Within WC, SrMgO$_4$ (strontium magnesium oxide) in C2 (ε$_{biax}$ = +1.5% in the (100) plane, all other strains zero) is found to have a theoretical smallest direct gap of 3.163 eV.